First-principles data

- V2CrPd8 [C2/m]: r²SCAN magnetic moment at the V site -1.54 Bohr magnetons, magnetic moment at the Cr site 3.40 Bohr magnetons